Within r2SCAN+rVV10, hexagonal EuIn₂P₂ (P6₃/mmc, #194) is found to have a DOS at the Fermi level of 0.034 per eV per atom.